First-principles data

At the r²SCAN level, a neutral Se self-interstitial in B1 PbSe (lead-rich, 32 atoms/cell) (remark: doubtful) shows an energy of formation of 3.38 eV.